When TaWTe4 [Pmn21, #31] is calculated with r2SCAN+rVV10, the ρ_calc is 9.28 g cm⁻³, the energy above the lowest-energy combination of other phases is 9 meV per atom, the cohesive energy of the solid is 4.72 eV/atom and the electronic density of states at the Fermi level N(E_F) is 0.38 per eV per atom. When Lu2O2(SO4) [C2/c, #15] is calculated with r2SCAN, the average volume per atom is 11.2 Å3/atom. We ran LDA on Li2Ti2O5 [P2/m, #10] and found that its theoretical energy gap is 2.76 eV. When FeV2Se4 [C2/m] is calculated with r2SCAN+rVV10, the ρ_calc is 5.92 g cm⁻³, the energy above the lowest-energy combination of other phases is 21 meV per atom, the cohesive energy of the solid is 4.47 eV/atom and the electronic density of states at the Fermi level N(E_F) is 0.19 per eV per atom.